{"compound": "Na2CdO2", "space_group": "Pbcn", "method": "DFT (r2SCAN)", "calculated band gap [eV]": 1.48}
{"compound": "SrHgO2", "space_group": "R-3m", "method": "DFT (r2SCAN)", "density [g/cm³]": 6.57, "energy above competing phases [meV/atom]": -157}
{"compound": "Bi2Se3", "space_group": "Imm2", "experiment": "Bi2Se3 (R-3m): formation enthalpy -33.5 kcal/mol (298 K, high-temperature calorimetry)", "method": "rev-vdW-DF2", "energy of formation [eV per atom]": -0.30}
{"compound": "Sb2O3", "space_group": "P-3c1", "experiment": "Sb2O3 (cubic, Fd-3m): formation enthalpy -708.8 kJ/mol (298 K)", "method": "r2SCAN+rVV10", "energy of formation [eV per atom]": -1.31}
{"compound": "BaH2S2", "space_group": "R-3m", "method": "r2SCAN+rVV10", "energy of formation [eV per atom]": -1.05}
{"compound": "ZrSCl", "space_group": "Pmmn", "method": "DFT (PBEsol)", "net moment [μB per atom]": 0.00}
{"compound": "BeZr3N4", "space_group": "R3m", "method": "DFT (r2SCAN)", "density [g/cm³]": 6.17, "energy above competing phases [meV/atom]": 119, "cohesive energy [eV/atom]": 6.64, "states at Fermi level [per eV per atom]": 0.20}
{"compound": "Tl2Sb", "space_group": "P-62m", "method": "phonons alone in r2SCAN, at 300 K", "mean free path of electrons at 300 K in r2SCAN [nm]": 2.7}